The (110) face of V₅B₆ in I4₁/amd was studied in r2SCAN meta-GGA, where its γ_surf equals 3.36 J/m^2. The (114) face of ZrCu₂Si₂ in I4/mmm was studied in r2SCAN meta-GGA, where its γ_surf equals 1.51 J/m^2. Within r2SCAN meta-GGA, the (132) surface of Tb3Pd3Ga8 in Cmcm is found to have a γ_surf of 1.20 J/m^2. Within r2SCAN+rVV10, the (103) face of chalcopyrite magnesium germanium phosphide is found to have a γ_surf of 1.00 J/m^2. The (130) face of Ta₃WSi₂ in Fmm2 was studied in r2SCAN meta-GGA, where its γ_surf equals 2.73 J/m^2. The (211) face of Sr₃Lu₂Si₃O₁₂ in Ia-3d was studied in r2SCAN+rVV10 (remark: may be polar), where its γ_surf equals 2.01 J/m^2. The (10-10) face of wurtzite beryllium telluride in P6₃mc was studied in r2SCAN meta-GGA, where its γ_surf equals 0.40 J/m^2. The (001) face of scandium oxide in C2/m was studied in r2SCAN+rVV10, where its γ_surf equals 1.13 J/m^2. The (0001) face of TiNi₃Cu in P-3m1 (spin-paired calculation) was studied in r2SCAN meta-GGA, where its γ_surf equals 1.64 J/m^2. Within r2SCAN meta-GGA, the (111) face of Li₂Ta₅Ru₃Ir₃Al₂Sn₃ in C2 (remark: may be polar) is found to have a γ_surf of 2.14 J/m^2. Within r2SCAN meta-GGA, the (010) face of calcium metatantalate in Pmc2₁ is found to have a γ_surf of 1.34 J/m^2. Within r2SCAN+rVV10, the (210) surface of GaAl3Sb3As in Pmn21 is found to have a γ_surf of 0.69 J/m^2. The (010) face of Zr₄W₃Re₅ in Amm2 was studied in r2SCAN meta-GGA, where its γ_surf equals 3.06 J/m^2. The (103) face of Y₄ON in P2₁/m was studied in r2SCAN meta-GGA, where its γ_surf equals 1.19 J/m^2. Within r2SCAN meta-GGA, the (0001) face of Ta₂N₃ in P-3m1 is found to have a γ_surf of 0.07 J/m^2. Within r2SCAN meta-GGA, the (101) face of Cs₅Ge₃ in P1 (remark: perhaps lowered by a distortion) is found to have a γ_surf of 0.10 J/m^2. Within r2SCAN meta-GGA, the (10-10) face of Lu₂ZrN₃ in P6₃/mmc is found to have a γ_surf of 1.71 J/m^2. Within r2SCAN+rVV10, the (230) face of ZnIn₂SnN₄ in Pmn2₁ is found to have a γ_surf of 1.68 J/m^2. The (010) face of Sr₂BeTiO₅ in Imma was studied in r2SCAN meta-GGA, where its γ_surf equals 0.58 J/m^2. Within r2SCAN meta-GGA, the (10-10) face of Nb₁₄CrB₃₀ in P6/mmm is found to have a γ_surf of 2.70 J/m^2. Within r2SCAN meta-GGA, the (101) face of NaSr₄SiS₄ in P-42m is found to have a γ_surf of 0.46 J/m^2. Within r2SCAN meta-GGA, the (100) face of ScHfFe₄ in F-43m is found to have a γ_surf of 2.41 J/m^2. The (0001) face of La₄Ir₁₁ in P-3m1 was studied in r2SCAN+rVV10, where its γ_surf equals 1.93 J/m^2. The (10-12) face of Zr₂TaWC₄ in P6₃/mmc was studied in r2SCAN meta-GGA (remark: perhaps lowered by a distortion), where its γ_surf equals 2.50 J/m^2.